Relaxed structures from a DFT study of a free-standing 0.56 nm diameter [2-1-10] nanowire of Cu2Al3 (P-3m1); 7 atoms per repeat

They can include metastable forms, forms that only their symmetry keeps from distorting, and reference structures, such as a clean host or a free molecule. Many lattices were held, and may come from another functional.

A wire (4 Al and 3 Cu atoms), relaxed in PBEsol:
7
Lattice="4.0963 0 0 0 16.2 0 0 -8.1 14.0296" pbc="T F F"
Al 2.048 3.93 5.311
Cu 0 5.172 6.078
Cu 2.048 1.827 6.502
Al 0 2.841 7.068
Al 2.048 5.923 7.174
Cu 2.048 3.667 8.278
Al 0 4.989 8.693

A wire (4 Al and 3 Cu atoms), relaxed in r2SCAN:
7
Lattice="4.0963 0 0 0 16.2 0 0 -8.1 14.0296" pbc="T F F"
Al 2.048 3.931 5.395
Cu 0 5.191 6.075
Cu 2.048 1.797 6.504
Al 0 2.834 7.028
Al 2.048 5.94 7.195
Cu 2.048 3.666 8.265
Al 0 4.991 8.643
